DFT results

compound & space group & case & functional & remark & result \\
\hline
Al2CO & Ima2 & (100) surface, 7.9 Å film & GGA-PBE & - & E_vac − E_VBM 4.86 eV \\
In3NP2 & P3m1 & (11-20) surface, 7.9 Å film & HSE06+D3(BJ) & - & calculated smallest valence-to-conduction band gap at the same k-point 1.458 eV \\
TaW2MoS8 & Pmm2 & - & DFT-LDA & - & density of states within about 0.4 eV of the Fermi energy 0.215 states/eV per atom \\
ferruccite (NaBF4) & - & Vac_F^{0} (site 1 of 2), calculated in a cell of 36 atoms & GGA-PBEsol & - & average outward breathing displacement of the defect's nearest neighbours -0.083 angstrom; largest displacement of a host atom 0.091 angstrom \\
zinc-blende Si0.5Sn0.5 & - & Li_i^{0}, 32-atom supercell, Si-rich conditions & PW91 & doubtful: it includes the strain energy of another functional's geometry & defect formation enthalpy ΔH_f 0.33 eV \\
WSSe & R3m & sheet, 3 layers & PBE+D3(BJ) & doubtful & EA 3.27 eV \\
NiAs-type CrTe & P63/mmc & (11-20) surface, 10.1 Å film & DFT-LDA & - & workfunction 4.44 eV \\
In4AlP4Sb & Cm & - & MACE-MPA-0 (machine-learned potential) & without LO-TO splitting & highest optical phonon frequency at Γ 405 1/cm \\